Calculated properties

| compound | symmetry | theory | energy of formation [eV per atom] |
|---|---|---|---|
| Ti₃WRu₄ | #47 | GGA-PBEsol | -0.48 |
| Mg₄CdZnO₆ | #10 | r²SCAN | -2.40 |
| TiAg₂ | #191 | r²SCAN | 0.11 |
| Mo₂RuCu | #65 | GGA-PBEsol | 0.15 |
| ScGaAl₂N₄ | #111 | r²SCAN | -1.39 |
| Ag6Ga | C2/m | HSE | -0.01 |
| SnTiGe2Te2 | P4mm | GGA-PBEsol | -0.25 |
| Cs₂HfF₆ | #164 | r²SCAN | -3.72 |